We ran PBEsol on Mg3Zn5O8 (space group P3m1) (P3m1 order with 38% unlike pairs) and found that its formation energy from the elements is -1.9 eV per atom.
We ran PBEsol on a nanosheet of VPBr (+2% biaxial strain in its plane) and found that its mean density of states in a window of roughly ±0.2 eV centred on EF is 0.949 states/eV per atom, its largest atomic spin magnetic moment is 0.074 μ_B, its E(ε) − E(0) is 7.693 meV per atom and its avg. in-plane σ2D (tension > 0) is 1.973 N/m.